When Nb replacing W (NbW) in ditungsten boride (space group I4/mcm) (1/16 substitution) is calculated with SevenNet-l3i5 (machine-learned potential), the ΔE_sub is -0.62 eV. When Ge replacing Sn (GeSn) in MoSn2 (space group I4/mcm) (1/16 substitution) is calculated with HSE06, the ΔE_sub is 0.19 eV. We ran r2SCAN on C replacing B (CB) in tetragonal diiron boride (1/8 substitution) and found that its ΔE_sub is 1.78 eV. We ran HSE06 on Al replacing Sn (AlSn) (site 4 of 6) in ordered Sn0.5Ge0.25Si0.25 (space group Pm) (1/12 substitution) (remark: doubtful: it includes the strain energy of another functional's geometry) and found that its ΔE_sub is 0.18 eV. We ran MS2 on Pt replacing Ca (PtCa) in CaCuO2 (space group P4/mmm) (1/8 substitution) (remark: doubtful: it includes the strain energy of another functional's geometry) and found that its ΔE_sub is 7.74 eV. When Ge replacing Ga (GeGa) in ScIrGa (space group Pnma) (1/8 substitution) is calculated with r2SCAN, the ΔE_sub is -0.08 eV. When Ga replacing Ge (GaGe) in Cu2Sb-type manganese aluminum germanide (space group P4/nmm) (1/8 substitution) is calculated with PET-OMat-S (machine-learned potential), the ΔE_sub is 0.05 eV. When Cl substituting for S in PdBiS (space group P213) (1 in 8) is calculated with r2SCAN, the ΔE_sub is -0.18 eV.